DFT results

gaseous ZrCl2(NMe2)2, name: dichlorobis(dimethylamido)zirconium by binary-encounter-Bethe (BEB) theory on Hartree-Fock orbitals with an ωB97M-V threshold (remark: not checked against measurements; Hartree-Fock's electronic state may differ from DFT's) -> total electron-impact ionization cross section at 10 eV 0.245 Å², total electron-impact ionization cross section at 12 eV 0.802 Å², total electron-impact ionization cross section at 15 eV 3.12 Å², total electron-impact ionization cross section at 20 eV 8.55 Å², total electron-impact ionization cross section at 30 eV 16.5 Å², total electron-impact ionization cross section at 50 eV 23.3 Å²